| Formula | Symmetry | System | Theory | Remark | Result |
|---|---|---|---|---|---|
| WCr | Imma | (001) surface, 8.5 Å film | r²SCAN+rVV10 | - | calculated band gap 0.00 eV |
| L12 AuCu3 | Pm-3m | - | r²SCAN | - | density of states within about 0.4 eV of the Fermi level 0.283 states/eV per atom |
| TaYN₂(112̄0) surface | P6₃/mmc | 4.7 Å film | PET-MAD-S 1.6 (machine-learned potential) | - | surface energy 2.48 J/m2 |
| Ga3Al4PAs6 | Cm | neutral As vacancy (site 2 of 6), 28-atom cell | TASK | - | calculated widest gap near the Fermi level 0.769 eV; calculated gap between filled and empty levels 0.000 eV |
| Cd8SeSTe6 | Pm | - | PBEsol+D3(BJ) | - | mean electron effective mass 0.06 m_e |
| GaMg | Cmcm | In_Mg, 1 in 12 | GGA-PBEsol | - | density of states within about 0.4 eV of the Fermi level 0.296 states/eV per atom |
| ordered W₅Ge₀.₅Si₂.₅ | C2 | Ga_Si (next to 2 Ge and 8 W), 1 in 10 | r²SCAN | - | lattice constant a 10.88 Å; lattice constant b 9.682 Å; lattice constant c 4.954 Å; mean distance from the doped site to its 10 nearest neighbours 2.621 Å; change in volume per atom 0.540 % |
| GaPd₄Y₅(110) surface | P4/mmm | 9.8 Å film | BEEF-vdW | - | work function 3.47 eV |
| SiSbTe₂S | P1 | - | rev-vdW-DF2 | - | mean distance from S to its nearest neighbour 2.156 Å |
| In3GaTeS3 | Pm | Sn substituting for In (next to 1 In and 3 S), 8.33% Sn | r²SCAN | - | lattice constant a 4.579 Å; lattice constant b 4.017 Å; lattice constant c 10.96 Å; mean distance from the doped site to its 4 nearest neighbours 2.611 Å; change in volume per atom -3.679 % |
| AlAuTi(100) surface | I4mm | 8.8 Å film | GGA-PBEsol | - | surface energy 1.90 J/m2 |
| ordered Hg₀.₄Zn₀.₆Se₀.₆S₀.₂Te₀.₂ | Pm | - | Stillinger-Weber (force field) | - | shear modulus (Hill average) 27.20 GPa; Young's modulus (Hill average) 72.25 GPa; highest zone-centre vibration of the computed cell 404.4 cm⁻¹; energy of mixing from Hg2Zn3Se4Te and Hg2Zn3S4Te in the R3m structure 2.313 meV/atom; Poisson's ratio (Hill average) 0.328; longitudinal speed of sound in a polycrystal 4.041 km/s |
| Hf₂N₂Se(100) surface | Immm | 7.1 Å film | HSE | - | electron affinity 2.32 eV |
| CdCu₂SiSSe₃(010) surface | Cm | 4.0 Å film | r²SCAN | - | electron affinity 3.84 eV |
| MnHf₅Sb₂ | C2/c | neutral Vac_Hf (15-fold site), 32-atom cell, from the pure elements | GGA-PBEsol | - | formation energy 2.71 eV |
| BiInRb₂I₆ | Fm3̄m | - | DFT-LDA | - | formation energy -1.12 eV/atom |
| Sc₅C | R3̄m | - | HISS | - | density of states within about 0.4 eV of the Fermi level 0.853 states/eV per atom |
| Ni₂Co₇Hf₃ | C2/m | Ru_Ni, 1 in 6 | vdW-DF-cx | - | density of states within about 0.4 eV of the Fermi level 1.317 states/eV per atom; spin polarisation near the Fermi level -24.03 %; net spin moment of the cell 14.74 μB; largest spin moment on one atom 0.818 μB |
| IrB₂ | Pmmn | - | r²SCAN | - | formation energy -0.11 eV/atom |
| TlHgCl(100) surface | P4/nmm | 10.9 Å film | r²SCAN | doubtful | distance between the film's outermost nuclei 9.597 Å |
| MoRu2 | P63/mmc | (0001) surface, 19.6 Å film | DFT-LDA | - | surface energy 2.58 J/m2 |
| ordered MoS₀.₅SeTe₀.₅ | - | 2D sheet | HSE | - | calculated widest gap near the Fermi level 1.831 eV; calculated gap between filled and empty levels 1.831 eV |
| ordered Mg₀.₅Cd₀.₅O(001) surface | Pmmn | 12.8 Å film | SevenNet-0+D3(BJ) (machine-learned potential) | - | surface energy 1.48 J/m2 |
| ordered PbS₀.₅Se₀.₅ | P4/nmm | - | DFT-LDA | doubtful: it includes the strain energy of another functional's geometry | formation energy -0.55 eV/atom |